β-trisilicon tetranitride, carbon incorporated on the silicon sublattice paired with germanium incorporated on the silicon sublattice (C_Si–Ge_Si), in its lowest form at each charge by HSE06 (remark: the supercell may bias an open shell's anisotropy; its two charges lie on unlike sites or axes; not checked against measurements) => transition level above the valence band top at a hydrostatic volume change of +1.5% (0/-1) 3.982 eV, transition level above the valence band top at -2% biaxial strain in the (001) plane (0/-1) 4.211 eV, transition level above the valence band top at -1% strain under uniaxial stress along [100] in the most favourable orientation (0/-1) 4.142 eV, transition level above the valence band top at +1% strain under uniaxial stress along [100] in the most favourable orientation (0/-1) 4.135 eV
the reaction Rh(CH2CHCH2)3* → Rh(CH2CHCH2)2(CH2CHCH)* + H* on Rh(211) precovered with 7.9 NH per nm², 1.78 nm² cell by r²SCAN+rVV10//rev-vdW-DF2 (remark: the same calculation in rev-vdW-DF2 missed its lab check on clean surfaces' barriers; the layer rearranges into a higher form than its reference, and a lower one may exist; the barrier may be too low, as DFT didn't follow the whole path; the slab's lower magnetic state isn't used; it binds differently on the clean surface) => energy of the transition state less that on the clean surface, both relative to the gas 3.28 eV
cubic BAs in F-43m, interstitial K by r²SCAN with HSE06 band edges (remark: the carriers may be the host's own; a lower state may be missing; a further charge may be stable) => only stable charge 1 e
the reaction AlI3* → AlI2* + I* on Al-terminated θ-CuAl2(001) precovered with 2.2 Me-amd per nm², 1.83 nm² cell, Me-amd: N,N'-dimethylacetamidinate by harmonic transition-state theory on r²SCAN+rVV10//rev-vdW-DF2 (remark: the same calculation in rev-vdW-DF2 missed its lab check on clean surfaces' barriers; the layer has a lower arrangement that the search missed; the layer rearranges into a higher form than its reference, and a lower one may exist; may be too fast, as any rise to the separated fragments isn't counted) => log10 of the reaction probability per collision from the gas (300 °C, if the layer doesn't block it) 0.0
NbN in P-6m2, interstitial Ni by optB86b-vdW on r²SCAN geometries (remark: not checked against measurements) => solution energy (against bulk Ni) 5.78 eV
antipolar Pbca Hf0.5Zr0.5O2 (100) slab in vacuum (6 cation layers), indexed on a 10.0 × 5.2 × 5.1 Å cell, Hf and Zr in alternate planes, with 1 × (O replaced by 2 Cl) on each face per 27 Å² cell by one-shot HSE06 on r²SCAN+rVV10 orbitals and geometries (remark: not checked against measurements; the bare film is only metastable) => energy change from the bare film (per O replaced by 2 Cl, taking up HCl and giving off H2O, negative if favorable) -1.325 eV, change in ionisation energy from the bare film (from the bulk band edge, mean of both faces) 1.15 eV
W(110), with half a layer of O in threefold hollows (2×1), surface W atom (bonded to 2 O and 10 W, and to N of the adsorbate; 1.0 Å below the adsorbate-free surface's top heavy atom) beside the adsorbed product of the step Ti(NMe2)4 → Ti(NMe2)3* + NMe2*, coverage 0.88 per nm² by PBEsol ΔSCF on r²SCAN+rVV10 geometries (remark: its lab check passed, but had no case like this; the product may have lower forms) => core-level W 4f7/2 binding energy (from the Fermi level, calibrated to one measured line) 31.87 eV, core-level W 4f7/2 binding-energy shift (relative to the substrate's own line) 0.48 eV
In-Ga-O in the amorphous phase (In:Ga at. ratio 2:1), In atom (bonded to 6 O; 3.31 Å from the defect) at interstitial H (charge +1; as a hydroxyl; nearest metals In at 2.5 Å, In at 2.6 Å, In at 2.8 Å, Ga at 2.9 Å and In at 3.0 Å) by LAK on r²SCAN geometries (remark: such values missed their lab check, which had only other elements; a learned potential made the glass; includes a lasting rearrangement of the glass) => quadrupole coupling C_Q of ¹¹⁵In -224 MHz
zero-bias MIM junction of FE ZrO2(001) (Pca2_1) with W(110) on both sides, 8 cation planes thick, bcc W strained to fit the film, abrupt single-domain model, polarization counted from cubic fluorite, with 1 O added for each outermost cation at its top interface, polarized toward the top interface by LDA on r²SCAN+rVV10 geometries (remark: the same calculation in HSE06 missed its lab check) => electron barrier (interface that the polarization points away from) 1.24 eV, electron barrier (interface that the polarization points toward) 1.05 eV, hole barrier (interface that the polarization points away from) 2.56 eV, hole barrier (interface that the polarization points toward) 2.75 eV
bare GaN(11-20), reaction C3H8(g) → CH(CH3)2* + H* (dissociative adsorption; CH(CH3)2 goes to the Ga atom and H to the N atom) at two bonded surface atoms (bare Ga and bare N), 1.14 nm² cell by r²SCAN+rVV10 (remark: its k-points omit Γ, so the gap may be too wide) => highest occupied level of the slab (before the step, relative to vacuum) -6.20 eV, lowest unoccupied level of the slab (before the step, relative to vacuum) -3.12 eV
adsorbate-free CoSi2(111) cut to expose an intact Si-Co-Si sandwich layer, O atom (bonded to C and Ti) of intact adsorbed Ti(OMe)4, coverage 0.91 per nm² by r²SCAN on r²SCAN+rVV10 geometries => Bader charge of O (ground state) -1.15 e
α-aluminum(III) oxide, gallium incorporated on the aluminum sublattice paired with lanthanum incorporated on the aluminum sublattice (Ga_Al–La_Al), charge +2, spin 1, about C1 symmetry, nucleus: O with 4 Al at 1.85 to 2.00 Å, 2.51 Å from the atom with the most spin by DD-PBE0 on HSE06 geometries => isotropic ¹⁷O hyperfine coupling a -4.19 MHz, axial ¹⁷O hyperfine coupling b (A∥ = a + 2b) -4.26 MHz, quadrupole coupling eQVzz/h of ¹⁷O 1.93 MHz, net spin on the atom (in its Voronoi cell) 0.045 electrons
amorphous oxide with a metal composition of In:Ga:Zn = 2:1:1, Zn atom (with a share of the trapped electrons; neighbours O at 1.96 and 1.98 Å; H at 2.00 Å; nearest metal Ga at 2.47 Å; 1.53 Å from the defect) at an O vacancy holding one H (charge -1; as H on metal; the missing O was bonded to 1 In, 1 Ga and 1 Zn; nearest metals Zn at 1.5 Å, Ga at 1.8 Å, In at 2.0 Å, Ga at 2.7 Å and Zn at 3.5 Å) by r²SCAN (remark: not checked against measurements; a learned potential made the glass; the structure isn't a minimum in HSE06; it may ionize in a larger cell; metals trap two of the electrons, and in HSE06 such forms are almost never as stable as charge +1; without the cell's charged background, about 0.2 eV higher per unit of positive charge; with the core hole its sign may differ) => initial-state Zn 1s binding-energy shift (relative to its element's mean in the defect-free film) 1.15 eV, initial-state Zn 1s binding-energy shift (relative to the same atom without the defect) 1.09 eV
hydroxylated monoclinic HfO2(-111), with 2.3 terminal OH, 2.3 bridging OH and 2.3 H2O per nm², reaction O-H* + AlCl3 → O-AlCl2* + HCl (first ligand exchange), 1.31 nm² cell by rev-vdW-DF2//r²SCAN+rVV10 (remark: r2SCAN+rVV10 missed its lab check on barriers; other bonds change too) => activation barrier (from the adsorbed state) 0.65 eV, transition-state energy (relative to the separated reactants) -1.95 eV, reverse barrier (from the adsorbed products) 0.46 eV, overall barrier (largest rise from any state to a later one, desorption included) 0.82 eV
rhombohedral lithium metaniobate in R3c, rhombohedral, interstitial fluorine atom (F_i) by r²SCAN (remark: the spin is unsure; a lower state may be missing; this charge state isn't settled) => local moment on the F atom (charge +4, in its PAW sphere) 0.01 μB
rock salt zirconium(III) nitride, V_Zr-mediated In_Zr diffusion, path: the lowest for long-range travel by RPBE (remark: not checked against measurements) => migration barrier 4.04 eV
single Si adatom on the Zr(0001) surface by transition-state theory on RPBE with PBEsol's prefactor (remark: the same calculation in r2SCAN+rVV10 missed its lab check on barriers; the program warned about an electronic state; the slab's magnetism may be an artefact; only a scale, as the barrier is under 3 kT) => rate per path of hopping in the easiest direction (250 °C) 5.7e+11 s⁻¹, rate per path of hopping in the easiest direction (400 °C) 9.7e+11 s⁻¹
reaction Hf(N(CH3)2)4(g) + SiH3Cl(g) → HfSi(s) + 4 CH3NCH2(g) + 3 H2(g) + HCl(g) by r²SCAN+rVV10//rev-vdW-DF2 (remark: this method missed its lab check, putting depositions too far uphill) => electronic reaction energy 6.20 eV, reaction free energy with each gas at 1 bar (200 °C) 1.68 eV, reaction free energy with each gas at 1 bar (300 °C) 0.88 eV, reaction free energy with each gas at 1 bar (400 °C) 0.08 eV
[Zn(C5H7O2)2(H2O)2] in aqueous solution, octahedral, singlet, ligand bound by 4 carbonyl O; ligand, in any protonation state: acetylacetonate by ωB97M-V/SMD//B3LYP-D4 with no outer waters => lowest Wiberg bond order from Zn to the ligand's carbonyl O 0.12, highest Wiberg bond order from Zn to the ligand's carbonyl O 0.14, Wiberg bond order from Zn to water 0.08
reaction SiF* → F* + Si* on Si-terminated tetragonal WSi2(112) precovered with 4.8 Cl per nm², 1.24 nm² cell by r²SCAN+rVV10//rev-vdW-DF2 (remark: the same calculation in rev-vdW-DF2 missed its lab check on clean surfaces' barriers; the surface itself rearranges; the layer rearranges into a higher form than its reference, and a lower one may exist) => reverse activation barrier from the separately adsorbed products 1.52 eV
aqueous cleavage of the Si-Si bond of Si(OH)F-Si on an edge of a ten-atom cage cut from silicon and capped with H, as on a (100) face (a cluster model of silicon) by acid hydrolysis with H3O⁺, 3 further explicit waters, etchant at 1 mol/L, associative path by PBE0-D3(BJ)/SMD//B3LYP-D4 (remark: this method missed its lab check; the change with temperature is unreliable; probably too high, as the hydronium must stay beside the bond) => log10 of the Eyring rate per bond in s⁻¹ (80 °C, 1 mol/L of etchant) -6.9, log10 of the Eyring rate per bond in s⁻¹ (160 °C, 1 mol/L of etchant) -5.3
gaseous Hf(CF3)(NMe2)3, name: tris(dimethylamido)(trifluoromethyl)hafnium by binary-encounter-Bethe (BEB) theory on Hartree-Fock orbitals with an ωB97M-V threshold (remark: not checked against measurements) => peak total electron-impact ionization cross section 30.5 Å², electron energy at the peak of the ionization cross section 84 eV
clean TiN(100), surface Ti atom (bonded to H and 5 N; 0.1 Å above the adsorbate-free surface's top heavy atom) beside the adsorbed product of the step MeOH → OMe* + H* (MeOH dissociates at a bond to H), coverage 0.86 per nm² by RPBE ΔSCF on r²SCAN+rVV10 geometries (remark: its lab check passed, but had no case like this; the program warned about the relaxation's electronic state; the product may have lower forms) => core-level Ti 2p3/2 binding-energy shift (relative to the substrate's own line) 0.21 eV
silicon–silicon bond cleavage of SiH3–SiH3 by F⁻ in water, modelling silicon, 1 further explicit water, etchant at 1 mol/L, associative path by B3LYP-D4/C-PCM (remark: this method missed its lab check; rough, as its top isn't a saddle; with so few waters the barrier may be far off) => Gibbs energy rise at 25 °C (between the two points that set ωB97M-V's barrier) 73.7 kJ/mol